Compound & System & Functional & Highest force resisting detachment of HCl from the surface [eV/Å] & HCl rise at max. force [Å] & HCl exit angle relative to the normal as it clears the surface [deg] & Surface-parallel component of the HCl translational energy at escape [eV] & Rotation-vibration kinetic energy of the HCl fragment as it breaks free of the surface [eV] & Kinetic energy of the substrate when the HCl group clears the surface [eV] \\
\hline
α-cristobalite SiO2(101) with 4.9 single silanols per nm², then modified (added HCl: 3.7 per nm²) & recoil ejection of HCl from the surface, kick along the outward normal to the group HCl as a whole, which has no covalent bonds to the surface and whose Cl is outermost, 1.63 nm² cell at 0 K, one trajectory after a recoil of 0.7592 eV & r2SCAN molecular dynamics & 0.31 & 0.900 & 41 & 0.10 & 0.00 & 0.05 \\